a search for surface states (r2SCAN) run on Ga₂Si₂O₇ in #15 (remark: may differ on a face or cut of like energy) finished: calculated total extent of surface states into the band gap = 0.63 eV, calculated extension of filled surface states into the gap from the valence band edge = 0.08 eV, calculated energy depth to which empty surface states extend into the bandgap = 0.55 eV
a search for surface states (r2SCAN) run on Mg₃AsP in #156 (remark: a learned potential puts a cut that couldn't be used 0.26 J/m² lower) finished: calculated total extent of surface states into the band gap = 0.31 eV, calculated extension of filled surface states into the gap from the valence band edge = 0.00 eV, calculated energy depth to which empty surface states extend into the bandgap = 0.31 eV